compound, symmetry, system, observed, theory, remark, conduction-band effective mass [m_0]
Sr2HfTiO6, "Pmm2, no. 25", "ε_biax = +2.4% in the (001) plane, all other strains zero", -, GGA-PBEsol, -, 1.74
ZrWO5, "I4mm, no. 107", -, -, GGA-PBEsol, -, 0.43
Ge2N2O, "Cmc2_1, no. 36", -, -, PBE+D3, -, 0.31
ordered Ba0.5Sr0.5O, "R-3m, no. 166", "ε_biax = -4.5% in the (0001) plane, all other strains zero", -, PBEsol+D3(BJ), -, 0.48
KNbO3, "Pm-3m, no. 221", "-2.4% strain along [111], no Poisson relaxation", -, rev-vdW-DF2, doubtful: the result may have an error that comes from the set-up or the analysis, 0.38
Mg3Y2P4, "P-43m, no. 215", keeping the Mg3Y2As4 lattice, -, GGA-PBE, -, 0.49
wadsleyite (Mg2SiO4), -, uniaxial [001] strain of -0.5%, -, GGA-PBEsol, -, 0.39
ZnCd2WN4, Pc, "+1.5% biaxial strain in the (001) plane, other dimensions held", -, r²SCAN, -, 0.76
ordered GaSe0.5S0.5, -, "two-dimensional crystal, uniaxial Δa/a0 = +1%, with a the shortest lattice vector", -, PBE+D3(BJ), -, 0.19
RbAu, "Pm-3m, no. 221", -, -, r²SCAN, -, 0.26
KSrCO3F, "P-6m2, no. 187", uniaxial [0001] strain of +1.5%, -, r²SCAN, -, 0.61
tetragonal WO3, "P4/nmm, no. 129", -, "WO3 (P21/c): electron mass = 0.9 m_e (298 K, approximate value)", GGA-PBEsol, doubtful, 0.24
ZrO2, "P4_2/nmc, no. 137", P = 7.5 GPa, -, GGA-PBEsol, -, 0.72
Y4InN5, "R-3m, no. 166", -, -, r²SCAN, -, 0.36
W2MoO9, "Cmmm, no. 65", -, -, GGA-PBEsol, doubtful: the gap is so narrow that the bands may be inverted, 0.22
W4S5Se3, P3m1, -0.5% biaxial strain in the (0001) plane, -, LDA, -, 0.48